Task: estimate the MACE-MPA-0 (machine-learned potential) result for Pb$_2$ZrNbO$_6$ [Fm-3m, cubic] (remark: doubtful: the cell and its end members may not have kept one structure).
Answer: mixing enthalpy with respect to Pm-3m PbNbO$_3$ and Pm-3m PbZrO$_3$ -5.220 meV/atom